Q: What does RPBE give for the (210) surface plane of tetragonal MnCo₁₀Al₉ [I4/m]?
A: The RPBE adsorption energy of NH₂ is -0.38 eV.